DFT results

1. PO2 in R3: r²SCAN+D4 density 2.47 g/cm^3 [expt.: P2O4 (phase not stated): density = 2.54 g/cm³ (molecular formula P4O8)]
2. Na3VF6 in P21/c: r²SCAN+U density 3.15 g/cm^3, energy relative to competing phases -20 meV atom⁻¹ [expt.: density = 3.09 g/cm³ (cryolite, powder)]